Within DFT (r2SCAN), the (11-21) facet of Ta2CuZn3 in P63/mmc, #194 is found to have a surface energy of 2.24 J/m2.
The (101) surface of SiPF7 in P1 was studied in r²SCAN+rVV10, where its surface energy equals 0.11 J/m2.